Calculated properties

Zn2Cu4Y (I4/mmm) | PET-MAD-S 1.6 (machine-learned potential) | lowest optical phonon at the zone centre (negative if imaginary) 101.7 cm⁻¹
Ga2CuNi3Zr2 (P3m1) | SevenNet-0 (machine-learned potential) | lowest optical phonon at the zone centre (negative if imaginary) 78.62 cm⁻¹
Ti3Ru2Pt (P4/mmm) | PET-OMat-S (machine-learned potential) | lowest optical phonon at the zone centre (negative if imaginary) 80.22 cm⁻¹
ZrGeO4 (I41/amd) | SevenNet-l3i5+D3(BJ) (machine-learned potential) | lowest optical phonon at the zone centre (negative if imaginary) 105.3 cm⁻¹
PtHfSi (P21/m) | GGA-PBEsol | lowest optical phonon at the zone centre (negative if imaginary) 55.98 cm⁻¹
Ba4TeI4 (C2/m) | GGA-PBEsol | lowest optical phonon at the zone centre (negative if imaginary) 32.25 cm⁻¹
AuMgBa2 (R3m) | GGA-PBEsol | lowest optical phonon at the zone centre (negative if imaginary) 47.42 cm⁻¹
HgNaCsF6 (P312) | SevenNet-l3i5 (machine-learned potential) | lowest optical phonon at the zone centre (negative if imaginary) 42.45 cm⁻¹
MgNi4P2 (R-3m) | GGA-PBEsol | lowest optical phonon at the zone centre (negative if imaginary) 94.66 cm⁻¹
PdTiZr (P4/nmm) | PET-OMAD-S (machine-learned potential) (remark: doubtful: it relaxed to a cell whose proportions differ from the given one's by over 8%) | lowest optical phonon at the zone centre (negative if imaginary) 76.63 cm⁻¹
SrPO3F (P21/c) | GGA-PBEsol | lowest optical phonon at the zone centre (negative if imaginary) 76.72 cm⁻¹
Sn2Zr4CN (P-3m1) | PET-OMAD-S (machine-learned potential) | lowest optical phonon at the zone centre (negative if imaginary) 63.04 cm⁻¹